DFT-r2SCAN predicts that Na3Ag3As2 (R-3m) (+3.6% uniaxial strain along [1-100]) has an energy relative to the unstrained cell of 2.641 meV/atom and a uniaxial stress, positive in tension of 1.057 GPa.

MS0 predicts that W$_{3}$Pt (Pm$\bar{3}$n) (keeping the Cr$_{3}$Pt lattice) has a density of states within about 0.2 eV of the Fermi level of 0.620 states/eV per atom.